* monoclinic InBa4I3 (P2/c): r²SCAN+rVV10 crystal density 4.88 g/cm³, energy above the convex hull of competing phases 26 meV atom⁻¹, cohesive energy 3.34 eV per atom, electronic DOS g(E_F) 0.47 per eV per atom
* monoclinic AlGa2AsTe3 (Cm): r²SCAN crystal density 5.11 g/cm³, energy above the convex hull of competing phases 30 meV atom⁻¹, cohesive energy 3.15 eV per atom
* monoclinic Cd11Hg12CuO24 (C2/m): r²SCAN crystal density 9.14 g/cm³, energy above the convex hull of competing phases 12 meV atom⁻¹, cohesive energy 2.68 eV per atom
* tetragonal Pd5TiSi (P4/mmm): r²SCAN+rVV10 crystal density 9.76 g/cm³, energy above the convex hull of competing phases -17 meV atom⁻¹, cohesive energy 5.26 eV per atom, electronic DOS g(E_F) 0.26 per eV per atom
* BaGeTeO6 (P312): r²SCAN+rVV10 crystal density 5.51 g/cm³, energy above the convex hull of competing phases -51 meV atom⁻¹, cohesive energy 4.90 eV per atom
* tetragonal Ni2PuSi2 (I4/mmm): r²SCAN+rVV10 crystal density 9.34 g/cm³, energy above the convex hull of competing phases -53 meV atom⁻¹, cohesive energy 5.37 eV per atom, electronic DOS g(E_F) 0.96 per eV per atom
* chalcopyrite zinc germanium phosphide: r²SCAN crystal density 4.17 g/cm³, energy above the convex hull of competing phases -40 meV atom⁻¹, cohesive energy 3.32 eV per atom [experiment: density 4.12 g/cm³ (single crystal)]
* trigonal Sc2YN3 (P-3m1): r²SCAN crystal density 4.91 g/cm³, energy above the convex hull of competing phases 54 meV atom⁻¹, cohesive energy 6.48 eV per atom
* SrGdBi (I4/mmm): r²SCAN+rVV10 crystal density 7.29 g/cm³, energy above the convex hull of competing phases 9 meV atom⁻¹, cohesive energy 3.83 eV per atom, electronic DOS g(E_F) 0.52 per eV per atom
* monoclinic TiK3S3 (C2/m): r²SCAN crystal density 2.14 g/cm³, energy above the convex hull of competing phases 4 meV atom⁻¹, cohesive energy 3.82 eV per atom
* perovskite yttrium scandate: r²SCAN crystal density 4.93 g/cm³, energy above the convex hull of competing phases 15 meV atom⁻¹, cohesive energy 7.17 eV per atom [experiment: density 4.931 g/cm³ (perovskite, from unit-cell volume)]
* triclinic Mo6InSe4S4 (P1): r²SCAN crystal density 6.24 g/cm³, energy above the convex hull of competing phases 15 meV atom⁻¹, cohesive energy 4.57 eV per atom, electronic DOS g(E_F) 0.50 per eV per atom